| formula | case | functional | isotropic part of the ¹⁷O hyperfine tensor [MHz] | axial component of the ¹⁷O hyperfine tensor, (A∥ − A_iso)/2 [MHz] | ¹⁷O quadrupolar coupling constant CQ [MHz] | Voronoi spin population of the atom [electrons] |
|---|---|---|---|---|---|---|
| baddeleyite-type hafnium dioxide | technetium-on-hafnium substitution, charge +2, spin 1/2, about C1 symmetry, nucleus: O with 1 Tc at 1.98 Å and 2 Hf at 2.10 to 2.12 Å, 1.98 Å from the atom with the most spin | PBEsol on HSE06 geometries | -0.32 | -4.34 | -4.56 | 0.021 |